When the (11-20) surface plane of AlGa3P3Sb (space group R3m) (6.0 Å slab) is calculated with sX-LDA (remark: doubtful: it includes the strain energy of another functional's geometry), the surface energy σ is 0.9 J/m².
When Mn2B (space group I4/mcm) is calculated with HSE06, the density of electronic states g(E) within roughly 0.4 eV on either side of the Fermi level is 0.532 states/eV per atom.
We ran PBEsol on CdZn3S2Se2 (space group Cm) and found that its electron effective mass is 0.11 m_e.
We ran PBEsol on cadmium substituting for indium (Cd_In) (6-fold site) in In4PdLa (space group P21/m) (on 1 of 16 sublattice sites) and found that its density of electronic states g(E) within roughly 0.4 eV on either side of the Fermi level is 0.361 states/eV per atom.
We ran SCAN on the (100) surface plane of Al2CaSe4 (space group I422) (7.4 Å slab) (remark: doubtful: it includes the strain energy of another functional's geometry) and found that its surface energy σ is 0.2 J/m².
When BaO (Fm-3m) is measured, the band gap is 3.8 eV. When BaO (space group P42/mnm) is calculated with HSE06, the computed bandgap is 2.8 eV.
When the (110) surface plane of AgZrHf (space group P4/mmm) (6.8 Å slab) is calculated with r²SCAN+SOC, the E_vac − E_F is 3.8 eV.
We ran r2SCAN on a neutral Sn-on-Ge antisite in Sn3GeSi2 (space group Cm) (36-atom cell) and found that its density of electronic states g(E) within roughly 0.4 eV on either side of the Fermi level is 0.052 states/eV per atom.
We ran r2SCAN on iridium substituting for zinc (Ir_Zn) in chalcopyrite ZnGeAs2 (space group I-42d) (on 1 of 8 sublattice sites) and found that its unit-cell parameter a is 5.702 Å, its cell length c is 11.11 Å, its average of the 4 shortest interatomic distances from the doping site is 2.355 Å and its ΔV/V (per-atom volumes) is 0.177 %.
When Al4Au4Ba3 (space group I-42m) is calculated with r2SCAN, the density of electronic states g(E) within roughly 0.4 eV on either side of the Fermi level is 0.623 states/eV per atom.
We ran WC on ZnAg2Sr (space group R-3m) and found that its density of electronic states g(E) within roughly 0.2 eV on either side of the Fermi level is 0.440 states/eV per atom and its average v_F is 7.695 10⁵ m/s.
We ran HSE06 on the (110) surface plane of ZnSc2N (space group Cmcm) (9.3 Å slab) and found that its E_vac − E_F is 2.7 eV.